Simulation summary

Formula & Symmetry & Case & Functional & Remark & ⁹¹Zr dipolar hyperfine term T (A∥ = a$_{iso}$ + 2T) [MHz] \\
\hline
HfZrO4 & Pc & C on O's site next to W on Hf's site, polar orthorhombic phase, Hf and Zr in alternate (001) planes, charge -1, spin 1/2, on the O site with 1 Hf and 2 Zr at a mean 2.11 Å, about C1 symmetry, nucleus: Zr with 6 O at 2.05 to 2.25 Å and 1 C at 2.22 Å, 3.17 Å from the atom with the most spin & PBEsol on HSE06 geometries & hardly checked against measurements for such a metal; the isotropic part lacks core polarization & 1.20 \\
baddeleyite (ZrO$_{2}$) & - & Mg incorporated on the Zr sublattice adjacent to an O vacancy, charge +1, spin 1/2, on the O site with 3 Zr at a mean 2.09 Å, about C1 symmetry, nucleus: Zr with 7 O at 2.09 to 2.34 Å, 3.9 Å from the atom with the most spin & r2SCAN on HSE06 geometries & this charge is never the stable one; the isotropic part lacks core polarization; in a test radical the isotropic part was over 25% off the all-electron value & 0.11 \\